First-principles data

Within rev-vdW-DF2, a single Ni adatom on monolayer MoS2 under 1.5% of biaxial tension (remark: the same calculation in r2SCAN+rVV10 missed its lab check on metal adatoms; the program warned about an electronic state) is found to have an adsorption energy relative to the free atom (negative = bound) of -3.483 eV.